r2SCAN meta-GGA predicts that monoclinic TlZnPO4 [P2_1] has a calculated energy gap of 4.2 eV.
r2SCAN meta-GGA gives ZrNiAl-type YPdAl a lightness (L*) of 75, an a* coordinate in CIELAB color space of 2, a b* value of 2 and a chroma C* of 3.
HSE06 hybrid DFT predicts that triclinic Fr4PdSi2O7 [P-1] has a calculated smallest direct band-gap energy Eg,dir of 4.08 eV, a bandgap calculated with spin–orbit coupling (SOC) of 3.90 eV and a calculated direct band gap with SOC of 4.05 eV.
r2SCAN meta-GGA predicts that tetragonal BaPdPtAl2 [P4/nmm] has a R at λ = 450 nm of 53 %, a R at λ = 550 nm of 64 %, a R at λ = 633 nm of 65 % and a R at λ = 650 nm of 66 %.
r²SCAN+U shifted to the HSE06 gap predicts that hexagonal K2Mn3V2O8(CO3) [P6_3/m] has a photon energy hν at the 1 per micron onset of direct absorption of 3.35 eV, a calculated blueshift of the absorption onset from the bandgap of 0.01 eV, a photon energy hν at the 10 per micron onset of direct absorption of 3.74 eV, a direct optical absorption coefficient α at λ = 589 nm of 0.00 per μm and a maximum theoretical PV efficiency for a 0.5-micrometer-thick absorber (direct absorption only) of 2.0 %.
r2SCAN meta-GGA predicts that orthorhombic CaY2Zn2 [Cmcm] (remark: metallic, and in good metals electrons carry most of the heat) has a Pugh ratio (K/G) of 1.50, a longitudinal wave velocity of 4.39 km/s, a vt of 2.61 km/s, an average acoustic velocity of 2.89 km/s, a T_Debye of 292 K and a minimum lattice contribution to the thermal conductivity of 0.62 W m-1 K-1.
r²SCAN+rVV10 predicts that monoclinic Sr2LaPaAs4 [P2/m] has a ΔEf of -1.5 eV per atom.
r²SCAN+rVV10 shifted to the HSE06 gap predicts that triclinic C14H14O2S2 [P-1] has a photon energy hν at the 1 per micron onset of direct absorption of 3.79 eV, a calculated blueshift of the absorption onset from the bandgap of 0.06 eV, a photon energy hν at the 10 per micron onset of direct absorption of 3.82 eV, a direct optical absorption coefficient α at λ = 589 nm of 0.00 per μm and a maximum theoretical PV efficiency for a 0.5-micrometer-thick absorber (direct absorption only) of 0.3 %.